First-principles data

SnSi₃O₈ (P1, triclinic) by HSE06 (remark: doubtful: it includes the strain energy of another functional's geometry) → mixing energy relative to SnO₂ and SiO₂ in the I4̄ structure 12.61 meV per atom
Sn3SiO8 (C2) by HSE06 (remark: doubtful: it includes the strain energy of another functional's geometry) → mixing energy relative to SnO₂ and SiO₂ in the I4̄ structure 7.338 meV per atom